## perovskite-phase BaTiO3 with Ca occupying 7 of the Ba sites in 8 formula units, one quasi-random cell, stress-free, space group Pm
HSE06 on r2SCAN+rVV10 geometries results
remark: not checked against measurements
computed VBM–CBM gap: 3.99 eV

## initially bare Ru(10-10), after adsorbing 4.4 O per nm², 0.92 nm² cell
r2SCAN+rVV10 results
remark: from a provisional projection; r2SCAN+rVV10's magnetism here may be an artefact
⟨ICOHP⟩ of O–Ru bonds, added O bound to 3 Ru: -3.40 eV
mean BO(O–Ru) by ICOBI, added O bonded to 3 Ru: 0.46

## pristine iridium (111) substrate, surface Ir atom (bonded to H and 9 Ir; level with the adsorbate-free surface's top heavy atom; one of 2 alike) beside reacted SiHMe3 (split into C3H9Si (on Ir) and H (on Ir)), coverage 0.98 per nm²
r2SCAN+rVV10 results
remark: other products may be lower
Ir–H bond length: 1.91 Å
lower end of the Ir–Ir bond-length range: 2.67 Å
longest Ir–Ir bond length: 2.81 Å

## Langmuir–Hinshelwood step N2H4* + F* → NH2NH* + HF* on the (110) surface of Mo precovered with 7.1 F per nm², 1.12 nm² cell
harmonic transition-state theory on RPBE//rev-vdW-DF2 results
remark: the layer rearranges into a higher form than its reference, and a lower one may exist; an adsorbed state may be short-lived
base-10 logarithm of the per-site reverse rate constant in s⁻¹ at 300 °C and unit coverages: 9.7

## polar orthorhombic HfO2 (space group 29) with cation-site Co at 3.12% and compensating O vacancies on 1.56% of the O sublattice, stress-free, one quasi-random Hf31CoO63 cell
DFT-r2SCAN results
remark: not checked against measurements
unit-cell parameter a: 5.239 Å
lattice constant b: 5.027 Å
unit-cell dimension along the c axis: 5.069 Å

## Si-I, substitutional Se
G₀W₀@r2SCAN + r2SCAN relaxation energies results
remark: not converged with the cell's size; not checked against measurements
(2+/+) level relative to the valence band maximum: 0.56 eV
(+/0) level relative to the valence band maximum: 1.03 eV
observed: Si (Fd-3m): defect level below the conduction band = 0.59 eV (for Se, double donor, singly ionized state, isolated substitutional), defect level below the conduction band = 300 meV, or 0.3 eV (for Se, donor, thermal ionisation energy)

## gas-phase reaction InF2Cl → InF2 + Cl
a collision-limit estimate on r2SCAN-D4//PBE0-D3(BJ) results
remark: not checked against measurements
log10 of the upper-bound first-order rate constant (s⁻¹) in the high-pressure limit at 200 °C: -21.5
log10 of the upper-bound first-order rate constant (s⁻¹) in the high-pressure limit at 300 °C: -14.9
log10 of the upper-bound first-order rate constant (s⁻¹) in the high-pressure limit at 400 °C: -10.2

## hydroxylated monoclinic HfO2(001), with 7.6 bridging OH per nm², after replacing 0.9 OH per nm² by Cl, 1.05 nm² cell
r2SCAN+rVV10 results
back bonds broken per computational cell: 0.0

## InGaZnO4 (P2/m, No. 10), In self-interstitial, Ga and Zn ordered in rows, charge +3, on the In site with 6 O at 2.17 to 2.23 Å, atom: O with 2 Ga at 1.90 to 1.91 Å, 1 In at 2.05 Å and 1 Zn at 2.45 Å, 2.0 Å from the defect
r2SCAN ΔSCF results
remark: such values missed their lab check
ΔEB(O 1s) relative to the same site in the perfect lattice: 1.11 eV
O 1s BE shift referenced to the mean over O sites in the pristine host: 1.37 eV
initial-state O 1s binding-energy shift with respect to the corresponding site in the pristine crystal: 1.13 eV
final-state term of the O 1s CLS (referenced to the equivalent site in the defect-free bulk): -0.02 eV

## AlMe2Cl adsorbed on bare TiN(111), ending in Ti, coverage 1.08 per nm², reacted: split into AlCH3 (on Ti), CH3 (on Ti) and Cl (on Ti), 1 Al-C and 1 Al-Cl bonds opened
r2SCAN+rVV10 results
remark: this method missed its lab check; the slab's magnetism is unchecked; the slab's magnetism is probably much exaggerated; counts from the monomer, though the vapour can be largely dimers; other products may be lower
adsorption energy with surface reaction, referenced to the gas-phase molecule (exothermic negative): -4.78 eV

## polar orthorhombic (Pca21) Hf0.5Zr0.5O2 with Sc on 6.25% of the cation sites and compensating vacancies on 1.56% of the O sites, (001) film at -2% biaxial strain, one quasi-random Hf15Zr15Sc2O63 cell, uniform polarization reversal through the tetragonal structure
r2SCAN+rVV10 results
remark: not checked against measurements
switching barrier Eb: 47.7 meV per formula unit
E_reversed − E_initial (dopants fixed in place): 6.7 meV per formula unit
half of the polarisation reversal 2P_s along the c-axis: 55.8 μC/cm²

## acid hydrolysis of the Si–N bond in the silicon nitride cluster model Si(OH)3-NH2 by H3O⁺ in aqueous solution, 2 further explicit waters, etchant at 1 mol/L, associative path
DLPNO-CCSD(T)/CBS//B3LYP-D4 plus ωB97M-V/SMD solvation results
remark: this method missed its lab check; the change with temperature is unreliable; ωB97M-V's Si-N barriers are far below those from measured etch rates
per-bond log10 TST rate (rate in s⁻¹) for 1 M etchant at T = 80 °C: 7.4
per-bond log10 TST rate (rate in s⁻¹) for 1 M etchant at T = 160 °C: 8.5

## amorphous mixed oxide of indium, gallium and zinc in the atomic proportions 1:1:2, Zn atom (bonded to 4 O at 1.93 to 2.05 Å) (the lower in coupling of 2 such), defect-free, quenched sample 5
DFT-r2SCAN results
remark: such values missed their lab check; a learned potential made the glass
zinc-67 quadrupolar coupling C_Q: -14.5 MHz
EFG asymmetry parameter η: 0.82

## isolated Cu adatom on Cu(111) with in-surface W at a concentration of 1/4 ML
transition-state theory on RPBE with PBEsol's prefactor results
remark: not checked against measurements; the added element's arrangement is assumed
site-to-site jump frequency per path along the easiest direction at 25 °C: 5e+09 s⁻¹
site-to-site jump frequency per path along the easiest direction at 100 °C: 1.7e+10 s⁻¹
site-to-site jump frequency per path along the easiest direction at 250 °C: 6.5e+10 s⁻¹

## a free-standing (10-10) film of 6 cation layers cut from wurtzite (P63mc) GaN, 2×1 cell, with 3 HF taken up on each face per 33 Å² cell
r2SCAN+rVV10 results
remark: not checked against measurements
Bader group charge averaged over surface NH species with 3-fold cation coordination: -1.03 e

## SiO2 (P3121), α-quartz structure, in hydrostatic tension
DFT-PBEsol results
hydrostatic tensile stress at a mean linear strain of 4%: 5.32 GPa
hydrostatic tensile stress at a mean linear strain of 6%: 11.7 GPa
hydrostatic tensile stress at a mean linear strain of 8%: 16.9 GPa
hydrostatic tensile stress at a mean linear strain of 10%: 21.1 GPa
hydrostatic tensile stress at a mean linear strain of 12%: 24.3 GPa
hydrostatic tensile stress at a mean linear strain of 14%: 26.6 GPa

## NiAl (Pm-3m), step along [011] on the Al-ended (100) surface, unreconstructed, one layer high, from the vicinal (6 -1 1) surface with terraces 12.2 Å wide, second lowest-energy edge termination in PBEsol at midway chemical potentials, whose least coordinated atom is Al with 6 neighbours, stoichiometric
RPBE on rescaled PBEsol geometries results
remark: such dipoles came out smaller than the few measured ones
step-induced dipole moment μ per edge repeat (μ > 0 lowers the work function): 0.020 D

## bare α-Al2O3(0001), O atom (bonded to H and C) of intact adsorbed EtCOOH, coverage 0.73 per nm²
r2SCAN on r2SCAN+rVV10 geometries results
remark: at best metastable, as a reacted form is lower
ground-state QTAIM charge of O: -1.19 e

## H interstitial in an amorphous In-Ga mixed oxide (In:Ga = 3:1 by moles of metal), mean over O sites bonded to 4 In
DFT-r2SCAN results
remark: a learned potential made the glass; not checked against measurements
energy referenced to the average over O sites, charge +1: 0.08 eV

## the gas-phase reaction CH3C(CH2)NH2 → CH3CCH + NH3
CCSD(T)//PBE0-D3(BJ) results
remark: not checked against measurements
reaction enthalpy at 298 K: 124.2 kJ/mol

## missing O atom at the (010) 180° domain wall of ferroelectric orthorhombic Hf0.5Zr0.5O2 (space group Pca2₁), with the tetragonal pattern reversed and the polar layers in register, which is locally Pbca, cations ordered in planes that alternate along c, at +1% biaxial strain across the polar axis, charge +2, defect at (0.25, 0.75, 0.25) of the non-polar parent's cell, 3-fold O site, one defect per 53 Å² of wall, wall moving with oxygen crossing the cation plane
HSE06 on r2SCAN+rVV10 geometries results
remark: not checked against measurements; uncorrected for its images' field, which can attract the wall
barrier to the wall stepping through the defect in the more favourable direction: 1.008 eV
Eb (wall step through the defect, harder direction): 1.105 eV
overall barrier to wall passage through the defect, lower-barrier direction: 1.225 eV
overall activation energy for the domain wall to cross the defect, harder direction: 1.225 eV

## H/Si0.5Ge0.5(100)-(2×1) (two H per dimer, one on each atom), reaction Si-H* + PH3 → Si-PH2* + H2, 1.22 nm² cell
optB88-vdW//r2SCAN+rVV10 results
remark: not checked against measurements; one random arrangement of the alloy
ΔE, separated reactants → adsorbed products: -0.39 eV
ΔE_rxn (separated reactants → separated products): -0.34 eV
desorption energy of the gaseous by-product: 0.05 eV

## Ta (Im-3m, No. 229), in tension along [100], other stresses relaxed
DFT-r2SCAN results
bond length d of the most stretched Ta–Ta pair at a tensile strain of 20%: 3.963 Å

## polar orthorhombic (Pca21) Hf0.5Zr0.5O2 with Ge on 6.25% of the cation sites, stress-free, one quasi-random Hf15Zr15Ge2O64 cell
DFT-HSE06 results
remark: not checked against measurements; uncertain, as one strain is very soft
BH: 176 GPa
Hill-averaged shear modulus: 89 GPa

## F⁻-induced cleavage of the Ge–O bond in a GeF3-OSiH3 cluster representing the oxide of SiGe in water, 3 further explicit waters, etchant at 1 mol/L, associative path
LC-ωPBE-D3(BJ)/SMD//B3LYP-D4 results
remark: this method missed its lab check
ΔG of the reactant complex vs. separated reactants (25 °C): 42.5 kJ/mol
relative free energy ΔG of the adduct IM1 at 25 °C (separated reactants taken as zero): -47.4 kJ/mol
Gibbs energy at 25 °C of the 2nd TS (Ge–F bond formation, 3 hydrogen transfers) minus that of the separated reactants: -26.7 kJ/mol
ΔG(IM2) relative to isolated reactants (adduct, T = 25 °C): -73.8 kJ/mol
TS3 Gibbs energy vs. free reactants (2 H transfers, 25 °C): -48.3 kJ/mol
Gibbs energy of the third reaction intermediate (adduct) minus the summed Gibbs energies of the individual reactants at 25 °C: -57.6 kJ/mol

## gaseous Sb(OEt)2, name: diethoxoantimony
ωB97X-D3(BJ) results
net Hirshfeld charge on the Sb atom: 0.40 e
Hirshfeld charge on each ethoxo ligand: -0.20 e
spin population (Hirshfeld) of the antimony atom: 0.83
Hirshfeld spin population on each ethoxo ligand: 0.08

## wurtzite GaN with La on 33.3% of the cation sites, (0001) film at +1% biaxial strain, one quasi-random Ga32La16N48 cell, single domain
r2SCAN+rVV10 results
remark: not checked against measurements
elastic stiffness constant C11: 174 GPa
elastic stiffness constant C12: 100 GPa
elastic stiffness constant C13: 96 GPa
elastic stiffness constant C33: 199 GPa
elastic stiffness constant C44: 38 GPa

## gaseous AuMe(PF3)⁺, doublet, cation of: methyl(trifluorophosphine)gold
ωB97X-D3(BJ) results
zero-point energy: 1.205 eV

## a 3-layer stack of WSe2 in AbA CaC AbA stacking, sites lettered from the bottom, anions in capitals
r2SCAN+rVV10 results
remark: not checked against measurements
share of the CBM partial charge density in layer 2 from the bottom: 55 %
share of the CBM partial charge density in layer 3 from the bottom: 22 %

## Cl segregant at the N-terminated Rh(111)/TiN(111) coincidence interface, one solute atom per 1.00 nm², matched at 16:13 surface cells, rotated by 13.9°, TiN strained by -0.4% and -0.4%
DFT-PBEsol results
remark: not checked against measurements; an idealized interface, with no sites tried inside the TiN
segregation energy at the most stable site, relative to a substitutional site in bulk Rh (negative = favorable segregation): -1.36 eV

## the gas-phase dissociative ionization e⁻ + ZnEt(NMe2) → Zn(NMe2)⁺ + C2H5 + 2 e⁻
r2SCAN-D4//ωB97X-D3(BJ) results
remark: not checked against measurements
thermochemical reaction threshold ΔE(0 K): 9.89 eV

## ZB InP, H at an interstitial site
G₀W₀@r2SCAN + r2SCAN+rVV10 relaxation energies results
remark: not converged with the cell's size; not checked against measurements
(+/−) level relative to the valence band maximum: 1.28 eV